{"compound": "Nb₂MoPt", "space_group": "Fm3̄m", "method": "hybrid DFT (HSE06)", "remark": "doubtful: it includes the strain energy of another functional's geometry", "formation energy [eV/atom]": -0.3}
{"compound": "Sn2Ge3Se2TeS2", "space_group": "Cm", "method": "PET-OMat-S (machine-learned potential)", "formation energy [eV/atom]": -0.3}
{"compound": "Mo₅RhAl₂", "space_group": "P4̄m2", "method": "hybrid DFT (HSE06)", "remark": "doubtful: it includes the strain energy of another functional's geometry", "formation energy [eV/atom]": -0.2}
{"compound": "calcium chloride", "space_group": "P4₂/mnm", "method": "DFT (LDA)", "formation energy [eV/atom]": -2.6, "experiment": "CaCl2 (Pnnm): formation enthalpy = -190 kcal/mol"}
{"compound": "SrPdF₆", "space_group": "Fm3̄m", "method": "DFT (r2SCAN)", "formation energy [eV/atom]": -2.5}
{"compound": "In₃YSb₂Te₆", "space_group": "Cm", "method": "hybrid DFT (HSE06)", "formation energy [eV/atom]": -0.5}
{"compound": "HgZn3S2Se2", "space_group": "Amm2", "method": "DFT (r2SCAN)", "formation energy [eV/atom]": -0.7}
{"compound": "ZrAuIn", "space_group": "P6₃mc", "method": "hybrid DFT (HSE06)", "formation energy [eV/atom]": -0.5}